At the PBE0-D3(BJ)//ωB97X-D3(BJ) level, the production of PF3⁻ plus W(CO)4 by dissociative attachment of a free electron to vapor-phase W(CO)4(PF3) (remark: not checked against measurements) shows a thermochemical reaction threshold ΔE(0 K) of 2.05 eV.
At the r2SCAN-D4//ωB97X-D3(BJ) level, the gas-phase dissociative ionization e⁻ + As(O)H → AsO⁺ + H + 2 e⁻ (remark: not checked against measurements) shows a thermochemical reaction threshold ΔE(0 K) of 10.94 eV.
According to PBE0-D3(BJ)//ωB97X-D3(BJ), the gas-phase DI process e⁻ + Mo(C6H6)(CO)3 → 2e⁻ + Mo(C6H6)(CO)2⁺ + CO (remark: not checked against measurements) has a thermochemical reaction threshold ΔE(0 K) of 9.22 eV.
At the r2SCAN-D4//ωB97X-D3(BJ) level, the dissociative attachment process e + SbH2Cl → H⁻ + SbHCl in the gas phase (remark: not checked against measurements) shows a thermochemical reaction threshold ΔE(0 K) of 1.94 eV.
At the PBE0-D3(BJ)//ωB97X-D3(BJ) level, the electron-attachment-induced fragmentation of vapor-phase SbOBr2 into SbOBr⁻ and neutral Br (remark: not checked against measurements) shows a thermochemical reaction threshold ΔE(0 K) of -0.65 eV.
At the ωB97M-V//ωB97X-D3(BJ) level, the dissociative attachment process e + NbCl3 → Cl⁻ + NbCl2 in the gas phase (remark: not checked against measurements) shows a thermochemical reaction threshold ΔE(0 K) of 0.73 eV.
According to r2SCAN-D4//ωB97X-D3(BJ), the electron-attachment-induced fragmentation of vapor-phase HfCl3(NSi2H6) into HfCl2(NSi2H6)⁻ and neutral Cl (remark: not checked against measurements) has a thermochemical reaction threshold ΔE(0 K) of 4.03 eV.
At the ωB97M-V//ωB97X-D3(BJ) level, the gas-phase EI fragmentation HNO + e⁻ → [NO]⁺ + H + 2e⁻ (remark: not checked against measurements) shows a thermochemical reaction threshold ΔE(0 K) of 11.33 eV.
According to B2GP-PLYP-D3(BJ)//ωB97X-D3(BJ), the gas-phase dissociative ionization e⁻ + SnH3(NHMe) → SnH2(NHMe) + H⁺ + 2 e⁻ (remark: not checked against measurements) has a thermochemical reaction threshold ΔE(0 K) of 16.53 eV.
At the ωB97M-V//ωB97X-D3(BJ) level, the gas-phase dissociative electron attachment e⁻ + tBuOH → (CH3)2COH⁻ + CH3 (parent molecule: tert-butanol) (remark: not checked against measurements) shows a thermochemical reaction threshold ΔE(0 K) of 3.72 eV.
At the PBE0-D3(BJ)//ωB97X-D3(BJ) level, the gas-phase ion-pair formation e⁻ + Cu(allyl) → Cu⁻ + allyl⁺ + e⁻ (remark: not checked against measurements) shows a thermochemical reaction threshold ΔE(0 K) of 8.76 eV.
According to B2GP-PLYP-D3(BJ)//ωB97X-D3(BJ), the gas-phase ion-pair formation e⁻ + V(OMe)4 → V(OMe)3⁺ + OCH3⁻ + e⁻ (remark: not checked against measurements) has a thermochemical reaction threshold ΔE(0 K) of 8.44 eV.
At the ωB97M-V//ωB97X-D3(BJ) level, the gas-phase dissociative ionization e⁻ + AlMe3(NHMe2) → AlMe3 + HNMe2⁺ + 2 e⁻ (remark: not checked against measurements) shows a thermochemical reaction threshold ΔE(0 K) of 9.36 eV.
According to B2GP-PLYP-D3(BJ)//ωB97X-D3(BJ), the gas-phase dissociative electron attachment e⁻ + Co(acac) → Co⁻ + acac (acac: acetylacetonato) (remark: not checked against measurements; spin-contaminated; an electronic state is unsure) has a thermochemical reaction threshold ΔE(0 K) of 2.40 eV.
At the B2GP-PLYP-D3(BJ)//ωB97X-D3(BJ) level, the appearance of H⁺ from gaseous C2H4 under electron impact (co-products: C2H3 + 2 e⁻) (parent molecule: ethylene) (remark: this method's mean absolute error is over its lab check's limit) shows a thermochemical reaction threshold ΔE(0 K) of 18.22 eV.
At the r2SCAN-D4//ωB97X-D3(BJ) level, the appearance of Cl⁺ from gaseous YCl3(AsH3) under electron impact (co-products: YCl2(AsH3) + 2 e⁻) (remark: not checked against measurements) shows a thermochemical reaction threshold ΔE(0 K) of 18.71 eV.